subsurface interstitial F under the Si-terminated ZrSi2(021) surface, axes c < a < b, the most weakly bound atom of an adsorbed layer of 9.8 F atoms/nm² (6 per cell), with the others left on the surface, most stable site 2.58 to 5.16 Å deep by rev-vdW-DF2 (remark: this method missed its lab check on pure metals) => energy with respect to surface-adsorbed F 2.84 eV
interstitial fluorine in the subsurface region of stepped Mo(321), the most weakly bound atom of an adsorbed layer of 10.8 F atoms/nm² (6 per cell), with the others left on the surface, most stable site 2.15 to 4.3 Å deep by rev-vdW-DF2 (remark: this method missed its lab check on pure metals) => energy with respect to surface-adsorbed F 5.20 eV
subsurface interstitial F under the Si-terminated PtSi(011) surface, axes b < a < c, the most weakly bound atom of an adsorbed layer of 10.1 F atoms/nm² (8 per cell), with the others left on the surface, most stable site 2.37 to 4.73 Å deep by rev-vdW-DF2 (remark: this method missed its lab check on pure metals; the layer reconstructs the surface, and other reconstructions may be lower; metastable, as a structure with a displaced host atom lies lower; reference state: metastable, as a structure with a displaced host atom lies lower) => energy with respect to surface-adsorbed F 3.75 eV
interstitial F in the subsurface of Al/Rh-terminated RhAl(110), the most weakly bound atom of an adsorbed layer of 10.6 F atoms/nm² (8 per cell), with the others left on the surface, most stable site 2.15 to 4.3 Å deep by r2SCAN+rVV10 on rescaled rev-vdW-DF2 geometries (remark: the same calculation in rev-vdW-DF2 missed its lab check on pure metals; the layer reconstructs the surface, and other reconstructions may be lower; metastable, as a structure with a displaced host atom lies over 1 eV lower; reference state: metastable, as a structure with another adatom moved lies lower) => energy with respect to surface-adsorbed F 4.48 eV